At the HSE06+D3 level, rhombohedral Sc6 Sn1 Te10 in #166 shows a unit-cell parameter a of 4.162 Å, a cell parameter along the c axis of 103.6 Å, a density of 5.332 g/cm^3, an average distance from each atom to its closest neighbor of 2.901 Å, a shortest Sn–neighbor distance in the first coordination shell of 3.108 Å and a first-shell Sn bond distance (max.) of 3.108 Å.

According to HSE06, Pb2HgSSe2 in Cmc21 has a calculated lowest direct bandgap of 2.043 eV and an orientationally averaged effective hole mass (harmonic average) of 0.426 m₀.

At the HSE06 level, monoclinic Bi1 Lu1 O4 in #13 shows a calculated band gap of 1.89 eV.

At the HSE12s level, orthorhombic Mo5 Ta3 in #44 (at 8 GPa) shows a volume of 15.8 Å³ per atom.

At the PET-OMat-S (machine-learned potential) level, Mo4Te5S3 in Cm (remark: doubtful: it includes the strain energy of another functional's geometry) shows a formation enthalpy of -0.48 eV/atom.

At the r2SCAN level, monoclinic As2 Ba1 O8 V1 in #12 (ε_biax = +0.5% in the (001) plane) shows a highest spin magnetic moment among all atomic sites of 0.991 μB, an energy relative to the unstrained structure of 0.209 meV/atom and a mean biaxial stress (tension positive) of 0.778 GPa.

According to PBEsol, Ti3MoSi2 in P-3m1 has a volume of 14.5 Å³ per atom.

According to PBEsol, tetragonal B3 Cr5 in #140 (at 12 GPa) has a density of states within about 0.4 eV of the Fermi energy of 0.755 states/eV per atom.

At the RPA@PBEsol level, tetragonal Co1 Ge1 Ni2 in #123 (remark: doubtful: it includes the strain energy of another functional's geometry) shows a formation enthalpy of -0.15 eV/atom.

According to PBEsol, tetragonal Co1 Ru1 Zr4 in #97 has a volume of 18.7 Å³ per atom.

According to LDA, tetragonal Ba2 Cd1 O3 in #139 has a CBM effective mass of 0.35 m₀.

According to r2SCAN, trigonal Al5 As5 In1 Sb1 in #156 (at 1 GPa) has a threshold energy for strong absorption (10 per micrometer) of 2.906 eV, a reflectance (589 nm) of 30.43 %, a refractive index n (λ = 589 nm) of 3.459, a k at 589 nm of 0.076, a refractive index n (λ = 193 nm) of 1.318 and a k at 193 nm of 2.673.

According to HSE06, Pt5Ni in P4/mmm (spins ferromagnetic) has a density of states within about 0.4 eV of the Fermi energy of 0.565 states/eV per atom, a spin polarization around the Fermi energy of -40.85 % and a highest spin magnetic moment among all atomic sites of 1.271 μB.

According to r2SCAN, monoclinic Ga2 Ge1 Sn5 Ti4 in #8 has a volume of 19.1 Å³ per atom.

According to HSE06, hexagonal Ba2 Bi1 Li2 Sb1 in #187 (under +3% shear between [0001] and [11-20]) has an average distance from each atom to its closest neighbor of 3.105 Å, a shortest Ba–neighbor distance in the first coordination shell of 3.603 Å and a first-shell Ba bond distance (max.) of 3.731 Å.

According to HISS+SOC, triclinic C26H8Br2F14N2O4 in #2 (remark: doubtful) has a CBM effective mass of 3.34 m₀.